{"compound": "amorphous Si3N4 with 4.3 NH2 and 4.3 NH per nm²", "system": "HfCl4 adsorbed on a full inhibitor layer of trichloro(propyl)silane (bound by Si(nPr)Cl3 + H* → SiC3H7Cl2* + HCl; 2.6 per nm²), less one molecule per cell,, 1.16 nm² cell", "method": "rev-vdW-DF2//r2SCAN+rVV10", "remark": "not checked against measurements; one patch of a glass that a learned potential made; the slab has a lower form", "E_ads of the molecule (negative = bound) [eV]": -0.43}
{"compound": "stepped W(110) with a close-packed step and a single W adatom", "method": "transition-state theory on r2SCAN+rVV10", "remark": "this method missed its lab check on barriers; the slab's magnetism may be an artefact; the prefactor is assumed, and may be tenfold off", "step-edge exchange rate per path for adatom descent at 25 °C [s⁻¹]": 7.3e-11, "step-edge exchange rate per path for adatom descent at 100 °C [s⁻¹]": 2.2e-06, "step-edge exchange rate per path for adatom descent at 250 °C [s⁻¹]": 0.29, "step-edge exchange rate per path for adatom descent at 400 °C [s⁻¹]": 200}
{"compound": "Al (aluminium)", "space_group": "No. 225", "system": "Al-site Si impurity at the 60° dislocation (b = 1/2⟨110⟩), Burgers vector 1/2⟨110⟩, line along ⟨110⟩, glide plane (111), one defect per 8.5 Å of line", "method": "PBEsol", "shortest interatomic distance to Si at the core [Å]": 2.65, "Löwdin charge on Si at the dislocation core [e]": 0.02, "core-centre distance of the minimum-energy site [Å]": 2.8, "excess Voronoi cell volume at its preferred segregation site in the solute-free core [%]": -2.3}
{"compound": "H interstitial near the Al2O3/GaN(0001) interface", "system": "5.1 Å into the amorphous Al2O3 from interface 1, the Ga face, (0001), of GaN against Al2O3, bonded to 1 O at charge +1, bonded to 1 Al at charge -1", "method": "HISS", "remark": "one site in one model; includes a wider rearrangement of the stack; the same calculation in HSE06 missed its lab check", "Et − Ev (+1/-1), GaN [eV]": 3.57}